Calculated properties

- In3TeCl7 (space group Cm): r2SCAN+rVV10 E<sub>form</sub> -1.27 eV/atom
- Ca5Ag2Ge (space group I4/mcm): r2SCAN meta-GGA ⟨q<sub>Bader</sub>⟩(Ca) 1.28 e, ⟨q<sub>Bader</sub>⟩(Ag) -1.85 e, ⟨q<sub>Bader</sub>⟩(Ge) -2.72 e
- hexagonal C3 Hf4 S1 (space group P6<sub>3</sub>/mmc): r2SCAN meta-GGA plasma frequency 2.78 eV, root-mean-square Fermi velocity 4.41 ×10⁵ m/s, λ × ρ<sub>0</sub> 31.0 ×10⁻¹⁶ Ω m², minimum unscreened plasma frequency 2.68 eV, largest principal plasma frequency 2.83 eV, ρ<sub>0λ</sub> along the best axis 30.0 ×10⁻¹⁶ Ω m²
- hexagonal Al3 Mn1 Ru2 Ti3 (space group P-62m): r2SCAN meta-GGA N(E<sub>F</sub>) 0.45 per eV per atom
- monoclinic K3 P2 Pu1 S8 (space group P2<sub>1</sub>/c): r2SCAN+rVV10 energy above the convex hull 0.0 meV atom⁻¹, cohesive energy 3.93 eV/atom, density ρ 3.18 g/cm3, formation enthalpy with spin-orbit coupling -1.193 eV/atom
- rhombohedral Al4 As4 Cd1 S1 (space group R3m): r2SCAN shifted to the HSE06 gap zero-frequency electronic refractive index 2.74, high-frequency dielectric constant ε<sub>∞</sub> 7.49, 589 nm refractive index 2.98, birefringence Δn at long wavelengths 0.023, optical birefringence at 589 nm 0.037, direct absorption onset at α = 1 μm⁻¹ 2.56 eV
- cubic Ba2 Fe1 In1 O6 (space group Fm-3m): r2SCAN+U E<sub>form</sub> -2.18 eV/atom
- Ca2PdAu (space group P4/mmm): r2SCAN meta-GGA Im ε<sub>inter</sub> at ħω = 3 eV 4.8, Im ε<sub>inter</sub> at ħω = 5 eV 4.5
- Sc4P2Se (space group R-3m): r2SCAN meta-GGA N(E<sub>F</sub>) 0.48 per eV per atom
- Sc4ZrAu5 (space group Pmmm): r2SCAN meta-GGA volume per atom 19.5 Å3/atom
- trigonal C1 Hf4 N1 Zn2 (space group P-3m1): r2SCAN meta-GGA Im ε<sub>inter</sub> at ħω = 3 eV 12, Im ε<sub>inter</sub> at ħω = 5 eV 5.3
- monoclinic Li2 Pa1 Rb2 Te4 (space group C2/m): r2SCAN+rVV10 effective mass of electrons 7.40 mₑ
- YAs2O4Cl (space group P4212): r2SCAN meta-GGA conduction-band effective mass parallel to the ab plane 1.8 mₑ, electron effective mass m<sub>e</sub>* along the c direction 1.3 mₑ
- tetragonal O4 Pt2 Sr1 (space group I4<sub>1</sub>/a): r2SCAN meta-GGA electric field gradient V<sub>zz</sub> at Sr 4.26 ×10²¹ V/m², η of the EFG at Sr 0.00, size of the Sr NMR quadrupolar coupling C<sub>Q</sub> 31.4 MHz, highest-frequency Sr NQR line 5.24 MHz, electric field gradient V<sub>zz</sub> at O 8.55 ×10²¹ V/m², η of the EFG at O 0.61
- rhombohedral Al3 Au4 Hf1 (space group R-3m): r2SCAN meta-GGA average Bader volume per Hf atom 13.7 Å³, average Bader volume per Au atom 25.1 Å³, average Bader volume per Al atom 7.4 Å³
- monoclinic Cl5 Dy3 O6 Si2 (space group C2/m): r2SCAN meta-GGA Dy 5d PDOS per atom integrated over occupied states 1.2, centre of gravity of the occupied Dy 5d states with respect to the top of the valence band -2.24 eV, Si 3p PDOS per atom integrated over occupied states 0.9, centre of gravity of the occupied Si 3p states with respect to the top of the valence band -4.45 eV, O 2p PDOS per atom integrated over occupied states 5.1, centre of gravity of the occupied O 2p states with respect to the top of the valence band -2.61 eV
- Ca2RhIr3P4 (space group P-4m2): r2SCAN meta-GGA perceptual lightness L* 76, CIE a* 1, CIELAB yellow-blue coordinate b* 11, C* 12
- orthorhombic Li2 O6 Te1 V1 (space group Pnn2): r2SCAN meta-GGA energy above the convex hull 51 meV atom⁻¹, cohesive energy 4.68 eV/atom, density ρ 4.71 g/cm3, formation enthalpy with spin-orbit coupling -1.957 eV/atom
- tetragonal Ir1 La1 P1 Si1 (space group P4/nmm): r2SCAN meta-GGA electric field gradient V<sub>zz</sub> at P 4.06 ×10²¹ V/m², η of the EFG at P 0.00
- rhombohedral Ba2 Ga6 Pt1 Ru1 (space group R-3m): r2SCAN meta-GGA absorption cross section per particle volume (C<sub>abs</sub>/V) for a small sphere immersed in water, 400 to 700 nm 14 μm²/μm³, absorption cross section per particle volume (C<sub>abs</sub>/V) for a small sphere immersed in water, 700 to 1350 nm 5.9 μm²/μm³
- orthorhombic Ba2 P1 (space group Cmce): r2SCAN+rVV10 (remark: elastically unstable) density ρ 3.47 g/cm3
- monoclinic F12 Np2 Rb5 (space group C2/m): r2SCAN meta-GGA volume magnetization μ<sub>0M</sub> 0.21 T, P(E<sub>F</sub>) 100 %
- rhombohedral Au1 La6 Rh1 Ru2 (space group R3): r2SCAN meta-GGA volume per atom 30.2 Å3/atom
- triclinic Ba1 Br8 Hg1 Sn2 (space group P-1): r2SCAN+rVV10 electric field gradient V<sub>zz</sub> at Ba 7.07 ×10²¹ V/m², η of the EFG at Ba 0.58, size of the Ba NMR quadrupolar coupling C<sub>Q</sub> 40.4 MHz, highest-frequency Ba NQR line 21.3 MHz, electric field gradient V<sub>zz</sub> at Sn -6.91 ×10²¹ V/m², η of the EFG at Sn 0.12
- rhombohedral H1 Mg1 P1 Sr1 (space group R-3m): r2SCAN meta-GGA average Bader volume per Sr atom 20.1 Å³, average Bader volume per Mg atom 6.5 Å³, average Bader volume per P atom 41.1 Å³, average Bader volume per H atom 16.0 Å³
- rhombohedral Ni3 O6 Rh1 (space group R-3): HSE06 hybrid DFT computed single-spin-channel band gap 4.14 eV
- rhombohedral Au3 Ca4 (space group R-3m): r2SCAN meta-GGA ρλ figure of merit along the worst transport axis 19.9 ×10⁻¹⁶ Ω m²
- triclinic C<sub>16</sub>H<sub>19</sub>NO<sub>3</sub>S (space group P1): HSE06 hybrid DFT computed direct gap E<sub>g</sub>^dir 3.51 eV, computed band gap with SOC 3.45 eV
- triclinic C<sub>14</sub>H<sub>16</sub>N<sub>4</sub>S<sub>2</sub>Si (space group P-1): r2SCAN+rVV10 minimum hydrogen–carbon bond distance d<sub>min</sub> 1.08 Å, minimum C–C interatomic distance 1.35 Å, minimum nitrogen–carbon bond distance d<sub>min</sub> 1.36 Å, minimum hydrogen–silicon bond distance d<sub>min</sub> 1.46 Å, minimum carbon–sulfur bond distance d<sub>min</sub> 1.68 Å
- triclinic Cr1 N3 Ra2 (space group P-1): r2SCAN meta-GGA minimum chromium–nitrogen bond distance d<sub>min</sub> 1.71 Å, minimum radium–nitrogen bond distance d<sub>min</sub> 2.85 Å
- Fr3Sb2Br9 (space group P-3m1): r2SCAN+rVV10 Sb 5s PDOS per atom integrated over occupied states 1.9, centre of gravity of the occupied Sb 5s states with respect to the top of the valence band -7.97 eV, Sb 5p PDOS per atom integrated over occupied states 2.2, Br 4p PDOS per atom integrated over occupied states 5.5, centre of gravity of the occupied Br 4p states with respect to the top of the valence band -2.35 eV
- Sr4Ga(CN2)N3 (space group P21/c): r2SCAN meta-GGA C44 54.8 GPa, C55 37.4 GPa, C66 34.8 GPa, C15 -32.9 GPa, C25 -8.2 GPa, C35 -14.6 GPa